1. SiF₃CH₃/ZrSi₂(021) (c < a < b setting, Si-terminated): optB88-vdW//rev-vdW-DF2 (remark: the same calculation in rev-vdW-DF2 missed its lab check on binding energies) harmonic free energy of adsorption at 10 Pa (200 °C) 0.76 eV, harmonic free energy of adsorption at 10 Pa (300 °C) 0.98 eV, harmonic free energy of adsorption at 10 Pa (400 °C) 1.20 eV
2. monoclinic hafnium oxide (space group P2₁/c), C(O)-Cuᵢ associate, charge 0, spin 1/2, on the O site with 4 Hf at a mean 2.20 Å, about C1 symmetry, nucleus: Cu with 1 C at 1.87 Å, 2 O at 1.91 to 1.98 Å and 3 Hf at 2.59 to 2.72 Å, part of the defect, 1.87 Å from the atom with the most spin: hybrid DFT (HSE06) net spin on the atom (in its Voronoi cell) 0.112 electrons, net s spin on the atom (in its PAW sphere) -0.003 electrons, net p spin on the atom (in its PAW sphere) -0.004 electrons, net d spin on the atom (in its PAW sphere) 0.124 electrons
3. OsAl intermetallic (space group Pm3̄m), Fe diffusion via vacancies, on Os's site, paired with a vacancy of Os: PBEsol on r2SCAN geometries (remark: the same calculation in r2SCAN missed its lab check; an upper bound) activation energy of diffusion at a fixed vacancy concentration 2.78 eV
4. gas-phase dissociation ZrCl2(OiPr) → ZrCl(OiPr) + Cl: CCSD(T)//ωB97X-D3(BJ) (remark: not checked against measurements; a ground state's spin is unsure) bond dissociation energy at 0 K 5.43 eV